DFT results

[r²SCAN on r²SCAN+rVV10 geometries] freestanding HfO2 membrane with (100) faces and 6 cation layers, derived from the polar oIII polymorph (Pca2_1), samarium substituted for hafnium in the second cation layer, 2 Sm and 1 oxygen vacancy per 51 Å² (1×2) cell, bare surfaces, polar axis along c (remark: not checked against measurements): Sm substitution energy, bixbyite-structure Sm2O3 consumed and monoclinic HfO2 produced = 0.643 eV per Sm, change in vacuum-level offset upon doping (face nearer the dopants minus far face) = -0.66 eV
[LDA on r²SCAN+rVV10 geometries] m-ZrO2 (001) slab in vacuum (P21/c, 6 cation layers), Sm-doped on Zr sites in a 2×1 cell, 2 Sm and 1 O vacancy per 54 Å² cell, bare, dopants in the outermost cation layer (remark: not checked against measurements): Sm substitution energy, bixbyite-structure Sm2O3 consumed and monoclinic ZrO2 produced = -0.409 eV per Sm, change in vacuum-level offset upon doping (face nearer the dopants minus far face) = -1.28 eV
[LDA on r²SCAN+rVV10 geometries] a free-standing (110) film of 6 cation layers cut from rutile (P42/mnm) TiO2, 2×1 cell, bare, doped with 2 Sm for Ti and 1 O vacancy per 38 Å² cell, dopants in the outermost cation layer (remark: not checked against measurements; includes a lasting rearrangement of the host): solution energy (taking up bixbyite Sm2O3 and giving off rutile TiO2) = 0.194 eV per Sm, change in vacuum-level offset upon doping (face nearer the dopants minus far face) = -0.38 eV